tetragonal Zr₂AuAl₂ (space group P4/mbm)
functional: r2SCAN
mean atomic volume: 18.8 Å³/atom

La2AgZn5 (space group Cmcm)
functional: r2SCAN
unscreened free-electron (Drude) plasma energy: 3.15 eV
lowest of the three principal unscreened plasma energies: 2.22 eV
lowest plasmon energy: 12.03 eV
Q_LSP (−ε′/ε″) at 633 nm: 0.40
solar absorptance of an opaque sample: 35 %
visible light transmittance of a 10 nm film: 27 %

orthorhombic KAu₃Sn₃ (space group Pmmn)
functional: r2SCAN
potassium electric field gradient (V_zz): -0.26 ×10²¹ V/m²
quadrupole asymmetry parameter for potassium: 0.29
absolute value of eQV_zz/h at the potassium nucleus: 0.373 MHz
position of the highest-frequency peak in the potassium NQR spectrum: 0.189 MHz

La2CCl (space group R-3m)
functional: r2SCAN
lanthanum electric field gradient (V_zz): 0.95 ×10²¹ V/m²
quadrupole asymmetry parameter for lanthanum: 0.00
absolute value of eQV_zz/h at the lanthanum nucleus: 4.75 MHz
position of the highest-frequency peak in the lanthanum NQR spectrum: 1.02 MHz
carbon electric field gradient (V_zz): 0.55 ×10²¹ V/m²
quadrupole asymmetry parameter for carbon: 0.00

hexagonal Ti₆MnSe₂ (space group P6̄2m)
functional: r2SCAN
ε′(633 nm): -3.3
optical dielectric constant (imaginary part, 633 nm): 26

orthorhombic TiNbAuAl (space group Pmmm)
functional: r2SCAN
absolute value of eQV_zz/h at the niobium nucleus: 28.1 MHz
position of the highest-frequency peak in the niobium NQR spectrum: 4.45 MHz
aluminum electric field gradient (V_zz): -2.58 ×10²¹ V/m²
quadrupole asymmetry parameter for aluminum: 0.33
absolute value of eQV_zz/h at the aluminum nucleus: 9.14 MHz
position of the highest-frequency peak in the aluminum NQR spectrum: 2.69 MHz

Mg2Ir2B (space group Cmmm)
functional: r2SCAN
absolute value of eQV_zz/h at the boron nucleus: 2.09 MHz
position of the highest-frequency peak in the boron NQR spectrum: 1.06 MHz

monoclinic K₂Er₂HfSe₆ (space group C2/m)
functional: HSE06
remark: 4f levels left out
calculated minimum direct energy gap: 2.90 eV
calculated energy gap including spin-orbit interaction: 2.14 eV
calculated smallest direct gap including spin–orbit coupling (SOC): 2.83 eV

orthorhombic Sr₄GaGe₃ (space group Pmm2)
functional: r2SCAN
second-order elastic constant C11: 84.7 GPa
second-order elastic constant C12: 23.9 GPa
second-order elastic constant C13: 17.4 GPa
second-order elastic constant C22: 82.9 GPa
second-order elastic constant C23: 21.5 GPa
second-order elastic constant C33: 73.1 GPa

trigonal Bi₄CuTe₇ (space group P3̄m1)
functional: r²SCAN+rVV10
average QTAIM atomic volume of Bi: 26.8 Å³
average QTAIM atomic volume of Cu: 15.0 Å³
average QTAIM atomic volume of Te: 37.6 Å³

monoclinic C₄H₁₂ORe (space group C2/c)
functional: r²SCAN+rVV10
H–C nearest-neighbor distance: 1.09 angstrom
Re–O nearest-neighbor distance: 1.69 angstrom

cubic YbPb₃ (space group Pm3̄m)
functional: r2SCAN
mean Bader charge on ytterbium atoms: 1.31 e
mean Bader charge on lead atoms: -0.44 e

tetragonal Zr₁₀CrSb₄As (space group I422)
functional: r2SCAN
Cr–As nearest-neighbor distance: 2.76 angstrom
d_NN(Zr–Zr): 2.76 angstrom
Zr–Cr nearest-neighbor distance: 2.84 angstrom
Zr–Sb nearest-neighbor distance: 2.92 angstrom

V2O5 (space group C2/m)
functional: r²SCAN+rVV10
m_e*: 2.50 mₑ

tetragonal In₂GaAs₃ (space group I4̄m2)
functional: r²SCAN+rVV10
m_h* (ab plane): 0.33 mₑ
effective mass of holes in the c direction: 0.41 mₑ

monoclinic SrCuGaF₆ (space group C2)
functional: r2SCAN
CB effective mass m_e* at 18° from the a* direction: 0.56 mₑ
electron effective mass along b: 0.67 mₑ
electron effective mass m_e* at 18° from c: 0.72 mₑ

monoclinic Pb(OH)Cl (space group C2/m)
functional: r²SCAN+rVV10 shifted to the HSE06 gap
refractive index n for 589 nm light polarised almost normal to the a–b plane: 2.08
refractive index along the b axis at 589 nm: 2.15
n(589 nm) at 3° from the a axis: 2.25

Nb2CuSb3 (space group P-4m2)
functional: r2SCAN
remark: metallic, and in good metals electrons carry most of the heat
K/G: 1.62
longitudinal acoustic velocity: 5.22 km/s
S-wave velocity V_S: 3.04 km/s
Debye sound velocity v_D: 3.37 km/s
Θ_D: 371 K
glass limit of κ_lat: 0.86 W m-1 K-1

AgGa8Al6 (space group P-3)
functional: r2SCAN
average QTAIM atomic volume of Ag: 25.9 Å³
average QTAIM atomic volume of Ga: 21.5 Å³
average QTAIM atomic volume of Al: 12.2 Å³

triclinic La₄As₂O₄S₅ (space group P1)
functional: r2SCAN
mean atomic volume: 21.1 Å³/atom

Ba3(UO2)2(As2O7)(AsO4)2 (space group C2/c)
functional: HSE06
calculated energy band gap: 4.52 eV

monoclinic C₈H₁₄O₁₀S₂ (space group P2₁)
functional: r²SCAN+rVV10
electron density-of-states effective mass: 9.9 mₑ
N_C (300 K): 7.8e+20 per cm³
energy of the next conduction band above the lowest one: 0.00 eV
effective mass (holes): 7.0 mₑ
density of states effective mass of holes: 6.0 mₑ
effective density of states at the valence band edge at 300 K: 3.6e+20 per cm³

monoclinic MnGaIrO₆ (space group C2/c)
functional: r²SCAN+U shifted to the HSE06 gap
refractive index extrapolated to infinite wavelength: 3.48
high-frequency dielectric constant ε_∞: 12.1
n(589 nm): 3.04
optical birefringence (λ → ∞): 0.474
birefringence at 589 nm: 0.953
optical absorption edge at 1 μm⁻¹ (direct transitions only): 1.13 eV

Na2HfGe2O7 (space group P-1)
functional: r2SCAN
enthalpy of formation: -2.40 eV/atom

La6Co2Rh (space group P-31m)
functional: r²SCAN+rVV10
intensity reflection coefficient at 450 nm: 55 %
intensity reflection coefficient at 550 nm: 53 %
intensity reflection coefficient at 633 nm: 52 %
intensity reflection coefficient at 650 nm: 53 %

trigonal TbAl₃Cl₁₂ (space group P3₁12)
functional: r²SCAN+rVV10
average QTAIM atomic volume of Tb: 15.3 Å³
average QTAIM atomic volume of Al: 4.6 Å³
average QTAIM atomic volume of Cl: 33.6 Å³

tetragonal TiCrGe (space group I4/mmm)
functional: r2SCAN
absolute value of eQV_zz/h at the chromium nucleus: 3.76 MHz
position of the highest-frequency peak in the chromium NQR spectrum: 1.89 MHz
germanium electric field gradient (V_zz): 0.27 ×10²¹ V/m²
quadrupole asymmetry parameter for germanium: 0.00
absolute value of eQV_zz/h at the germanium nucleus: 1.30 MHz
position of the highest-frequency peak in the germanium NQR spectrum: 0.217 MHz

hexagonal Cu₃Al (space group P6₃/mmc)
functional: r2SCAN
Cu 3d PDOS at E_F (states/eV/Cu atom): 0.10
Al 3p PDOS at E_F (states/eV/Al atom): 0.46

orthorhombic HoYCr₂O₈ (space group F222)
functional: r²SCAN+U shifted to the HSE06 gap
remark: 4f levels left out
calculated blueshift of the absorption onset from the bandgap: 0.34 eV
optical absorption edge at 10 μm⁻¹ (direct transitions only): 2.34 eV
direct absorption coefficient at 589 nm: 0.00 per μm
ideal solar cell efficiency η (thickness L = 0.5 μm, direct absorption): 9.3 %

tetragonal ScRh₂Sb (space group I4/mmm)
functional: r2SCAN
mean interband ε″ (800–2500 nm): 21

monoclinic Rb₂KNpF₆ (space group P2₁/c)
functional: r²SCAN shifted to the HSE06 gap
calculated blueshift of the absorption onset from the bandgap: 2.01 eV
optical absorption edge at 10 μm⁻¹ (direct transitions only): 4.83 eV
direct absorption coefficient at 589 nm: 0.00 per μm
ideal solar cell efficiency η (thickness L = 0.5 μm, direct absorption): 1.0 %

rhombohedral NiSnO₃ (space group R3c)
functional: r²SCAN+U
Ni-projected spin moment magnitude from a calculation with spin-orbit coupling: 1.68 Bohr magnetons